DFT results

Hydrogen at the oxygen position in cubic indium(III) oxide (charge state +1) was studied in PBEsol, where its nearest-neighbor H–In distance equals 2.05 Å, its H–In distance to the 2nd nearest In atom equals 2.16 Å, its separation between hydrogen and its 3rd closest neighbouring indium atom equals 2.46 Å and its separation between hydrogen and its 4th closest neighboring indium atom equals 2.51 Å.